DFT results

r2SCAN on r2SCAN+rVV10 geometries gives reacted SiMe3Cl (split into C3H9Si (on N) and Cl (on Hf)) on aminated monoclinic HfO2(001), with 3.8 bridging NH2 and 3.8 bridging OH per nm² (coverage 0.95 per nm²) (remark: the surface is metastable, as it has a lower form; other products may be lower) an adsorption-induced vacuum level shift ΔE_vac (relative to the surface without adsorbate) of 0.14 eV.
r2SCAN on r2SCAN+rVV10 geometries gives intact adsorbed HCOOH on surface of dried amorphous SiO2, with exposed Si atoms under strain and 1.4 free OH per square nanometre (coverage 0.69 per nm²) (remark: one small patch, and a learned potential made the glass; the surface is metastable, as it has a lower form; at best metastable, as a reacted form is lower) an adsorption-induced vacuum level shift ΔE_vac (relative to the surface without adsorbate) of -1.12 eV.
r2SCAN on r2SCAN+rVV10 geometries predicts that intact adsorbed BF3 on amorphous Al2O3 with 7.2 OH per nm² (coverage 0.90 per nm²) (remark: one small patch, and a learned potential made the glass; the surface is metastable, as it has a lower form; a bond of the surface opens) has an adsorption-induced vacuum level shift ΔE_vac (relative to the surface without adsorbate) of 0.31 eV.
r2SCAN on r2SCAN+rVV10 geometries gives reacted CH2 (turned into CH3 (with H from the slab, on Si)) on H–Si(100)(2×1) with one Si–H bond per dimer atom (coverage 0.85 per nm²) (remark: other products may be lower) an adsorption-induced vacuum level shift ΔE_vac (relative to the surface without adsorbate) of -0.16 eV.
r2SCAN on r2SCAN+rVV10 geometries gives intact adsorbed AlMe2(OiPr) on Si3N4(0001) (β phase, NH2: 6.0 nm⁻², NH: 6.0 nm⁻²) (coverage 0.67 per nm²) an adsorption-induced vacuum level shift ΔE_vac (relative to the surface without adsorbate) of 0.78 eV.
r2SCAN on r2SCAN+rVV10 geometries gives reacted GaEt3 (split into C4H10Ga (on O) and C2H5 (on Ga)) on bare amorphous InGaZnO4 (coverage 0.86 per nm²) (remark: one small patch, and a learned potential made the glass; other products may be lower) an adsorption-induced vacuum level shift ΔE_vac (relative to the surface without adsorbate) of -0.49 eV.